Computed values

PET-OMAD-S (machine-learned potential) predicts that HgPb2Te3 [P-3m1] has a lowest q = 0 optical phonon frequency ν_opt (minus sign if imaginary) of 38.86 1/cm. HSE gives VSe (vanadium(II) selenide) [P63/mmc] (remark: not the ground state) a maximum local spin moment of 2.469 μB. GGA-PBE predicts that ZrSiC2 [P3m1] has a calculated minimum vertical band gap of 0.888 eV. GGA-PBEsol gives SnGeSSe [R3m] a lowest q = 0 optical phonon frequency ν_opt (minus sign if imaginary) of 62.18 1/cm. GGA-PBEsol gives AlNiAgTi [P4mm] a density ρ of 7.019 g cm⁻³, an average distance from each atom to its closest neighbor of 2.564 Å, an a of 2.866 Å, a c lattice constant of 6.954 Å and a ⟨d⟩ from the Ag site to its 14 NNs of 2.935 Å. r²SCAN gives Li3KBr4 [Pm-3m] a directionally averaged hole effective mass (harmonic mean) of 1.034 m_e. GGA-PBE predicts that Ag3CuI4 [P-43m] has an average electron effective mass of 0.17 m_e. r²SCAN predicts that AlLiGe [I41md] has a N(E) within ~0.2 eV of EF of 0.304 states/eV per atom.